Simulation summary

CrIrS (space group Cmcm) | rVV10 | atomic volume: 16.9 Å3/atom
In2Ga2Se3Te (space group R3m) | DFT (LDA) | atomic volume: 27.3 Å3/atom